Calculated properties

Ge dangling bond back-bonded to three Ge atoms near the GeO2/Ge(001) interface, 0.9 Å into the Ge from interface 1, total charge 0, reaction: Ge-H + H′2 → Ge-H′ + HH′
functional: r2SCAN+rVV10
remark: one path at one site in one model; not checked against measurements
forward activation energy: 2.87 eV
energy of the transition state relative to the final state: 2.89 eV
EFS − EIS: -0.02 eV

Ge dangling bond back-bonded to three Ge atoms near the Al2O3/Ge(001) interface, 0.6 Å into the Ge from interface 2, the lower (001) face of Ge against Al2O3, total charge 0, reaction: Ge• + H2O → Ge-OH + H
functional: DFT (r2SCAN)
remark: one path at one site in one model; the bonds that change differ from those named; the released atom ends up bonded, not free; the start is hardly a minimum; not checked against measurements
forward activation energy: 0.00 eV

Si dangling bond backed by two C and one N near the nitrided SiO2/4H-SiC(11-20) interface, 0.6 Å into the 4H-SiC from interface 1, total charge 0, reaction: Si• + H2O → Si-OH + H
functional: hybrid DFT (HSE06)
remark: one path at one site in one model; an end point may not be fully relaxed; more than one step, with one saddle converged; not checked against measurements
forward activation energy: 0.94 eV
energy of the transition state relative to the final state: 0.88 eV

SiO2/Si0.75Ge0.25(001) interface with the Si0.75Ge0.25 strained to Si, Si dangling bond (backed by two Si and one Ge, a centre of the Pb family) near the interface, 0.9 Å into the Si0.75Ge0.25 from interface 1, total charge 0, reaction: Si-H → bare Si + H in a nearby bond
functional: HISS
remark: one path at one site in one model; more than one step, with one saddle converged; the same calculation in HSE06 missed its lab check
forward activation energy: 2.85 eV

O vacancy near the a-SiO2/monolayer-MoS2 interface, 2.5 Å into the amorphous SiO2 from interface 1, total charge 0, reaction: among the atoms of Si-Si + a free H atom, a step that breaks S-H and Si-Si and forms Si-O and Si-H
functional: r2SCAN+rVV10
remark: one path at one site in one model; a more direct path may be much lower; the start was held apart, and is no minimum; may include a change elsewhere in the stack; more than one step, with one saddle converged; not checked against measurements
forward activation energy: 0.31 eV

a Si dangling bond (backed by two O and one Si) near the interface of SiO2 on Si(110), 1.4 Å into the amorphous SiO2 from interface 1, total charge 0, reaction: Si• + HF → Si-F + H
functional: RPBE
remark: one path at one site in one model; the released atom ends up bonded, not free; more than one step, with one saddle converged; not checked against measurements
forward activation energy: 0.07 eV
energy of the transition state relative to the final state: 1.16 eV

V_O near the a-Al2O3/a-InGaZn4O7 interface, 2.2 Å into the amorphous InGaZn4O7 from interface 1, total charge +2, reaction: H in the O vacancy + H on a nearby anion → the vacancy + H2
functional: HISS
remark: one path at one site in one model; the reactants have a lower arrangement; not checked against measurements
forward activation energy: 1.43 eV
EFS − EIS: 1.02 eV

an O vacancy near the interface of amorphous HfO2 on amorphous InGa3Zn2O8, 1.4 Å into the amorphous InGa3Zn2O8 from interface 1, total charge +1, reaction: H in the O vacancy → the vacancy + H on a nearby anion
functional: DFT (r2SCAN)
remark: one path at one site in one model; not checked against measurements
forward activation energy: 0.77 eV
energy of the transition state relative to the final state: 1.32 eV
EFS − EIS: -0.55 eV

N3≡Ga• dangling bond near the Al2O3/Al0.25Ga0.75N(0001) interface, 0.9 Å into the Al0.25Ga0.75N from interface 1, the Ga face, (0001), of Al0.25Ga0.75N against Al2O3, total charge 0, reaction: Ga• + HF → Ga-F + H
functional: hybrid DFT (HSE06)
remark: one path at one site in one model; the released atom ends up bonded, not free; the reactants have a lower arrangement; not checked against measurements
forward activation energy: 0.87 eV
EFS − EIS: 0.28 eV

Ga dangling bond back-bonded to three N atoms near the interface of SiO2 on the polar faces of Al0.25Ga0.75N, 0.6 Å into the Al0.25Ga0.75N from interface 1, the metal face, (0001), of Al0.25Ga0.75N against SiO2, total charge 0, reaction: among the atoms of Ga• + HF, a step that breaks O-H and forms O-H
functional: r2SCAN+rVV10
remark: one path at one site in one model; a more direct path may be much lower; more than one step, with one saddle converged; the reactants have a lower arrangement; not checked against measurements
forward activation energy: 1.00 eV

unsaturated bond on a Si atom bonded to three O atoms, close to the interface of SiO2 on Si0.5Ge0.5(001) strained to match Si, 3.6 Å into the amorphous SiO2 from interface 2, total charge 0, reaction: Si• + HF → Si-F + H
functional: hybrid DFT (HSE06)
remark: one path at one site in one model; the released atom ends up bonded, not free; not checked against measurements
forward activation energy: 1.09 eV

regular Si-O bond near the a-SiO2/a-InGaZnO4 interface, 0.1 Å into the amorphous InGaZnO4 from interface 2, total charge 0, reaction: Si-O + H2O → Si-OH + H-O
functional: hybrid DFT (HSE06)
remark: one path at one site in one model; not checked against measurements
forward activation energy: 1.51 eV